{"formula": "gas-phase dissociative ionization e⁻ + ScCl2(NMe2) → ScCl(NMe2) + Cl⁺ + 2 e⁻", "xc": "PBE0-D3(BJ)//ωB97X-D3(BJ)", "remark": "not checked against measurements", "thermochemical threshold energy at 0 K [eV]": 18.29}